Compound, System, Method, Remark, Result
wurtzite GaN with La on 33.3% of the cation sites, "(0001) film at -1% biaxial strain, one quasi-random Ga32La16N48 cell, single domain", r²SCAN+rVV10, this method missed its lab check, "effective piezoelectric coefficient d33,f of a clamped film along the film normal 3.01 pm/V"
polar orthorhombic (Pca21) ZrO2 with Ti on 6.25% of the cation sites, "(111) film at -3% biaxial strain, one quasi-random Zr30Ti2O64 cell, single domain, axis 1 the long one and 3 along the polarization as counted from fluorite", PBEsol, not checked against measurements, "effective piezoelectric coefficient d33,f of a clamped film along the film normal -3.84 pm/V"
w-ZnO:Mg with Mg at 50% of cation sites, "(0001) growth plane, -1% biaxial strain, one quasi-random Zn24Mg24O48 simulation cell, free of domain walls", LDA, the same calculation in r2SCAN+rVV10 missed its lab check, "effective piezoelectric coefficient d33,f of a clamped film along the film normal 6.47 pm/V"
polar orthorhombic (Pca21) Hf0.5Zr0.5O2 with Sr on 3.12% of the cation sites and compensating vacancies on 1.56% of the O sites, "(111) film at -1% biaxial strain, one quasi-random Zr16Hf15SrO63 cell, single domain, axis 1 the long one and 3 along the polarization as counted from fluorite", r2SCAN, not checked against measurements, "effective piezoelectric coefficient d33,f of a clamped film along the film normal -3.53 pm/V"
wurtzite GaN with Zn on 8.33% of the cation sites and Ti on 8.33% of the cation sites, "(0001) film at -2% biaxial strain, one quasi-random Ga40Zn4Ti4N48 cell, single domain", PBEsol, the same calculation in r2SCAN+rVV10 missed its lab check, "effective piezoelectric coefficient d33,f of a clamped film along the film normal 1.49 pm/V"
polar orthorhombic (Pca21) HfO2, "(001) film at -3% biaxial strain, single domain, axis 1 the long one and 3 along the polarization as counted from fluorite", r2SCAN, not checked against measurements, "effective piezoelectric coefficient d33,f of a clamped film along the film normal -0.70 pm/V"
Ce-doped polar orthorhombic ZrO2 (Pca2₁) with Ce on 6.25% of cation sites, "(001) film, -1% biaxial strain, Zr30Ce2O64 SQS cell, single domain, axis 1 = long axis, axis 3 ∥ P (fluorite reference)", r2SCAN, not checked against measurements, "effective piezoelectric coefficient d33,f of a clamped film along the film normal -3.15 pm/V"
"Pca2₁ Hf0.5Zr0.5O2 with 6.25% Sr on cation sites, compensated by vacancies on 3.12% of O sites", "(001) film, 0% biaxial strain, Hf15Zr15Sr2O62 SQS cell, single domain, axis 1 = long axis, axis 3 ∥ P (fluorite reference)", r2SCAN, not checked against measurements, "effective piezoelectric coefficient d33,f of a clamped film along the film normal -3.72 pm/V"
wurtzite Al0.67Sc0.33N with Zn on 8.33% of the cation sites and Hf on 8.33% of the cation sites, "stress-free, one quasi-random Al24Sc16Hf4Zn4N48 cell, single domain", r2SCAN, the same calculation in r2SCAN+rVV10 missed its lab check; functionals disagree widely, "thin-film piezoelectric coefficient d33,f along c, substrate-clamped 17.85 pm/V"
wurtzite GaN with Lu on 8.33% of the cation sites, "(0001) film at +3% biaxial strain, one quasi-random Ga44Lu4N48 cell, single domain", PBEsol, the same calculation in r2SCAN+rVV10 missed its lab check, "effective piezoelectric coefficient d33,f of a clamped film along the film normal 5.62 pm/V"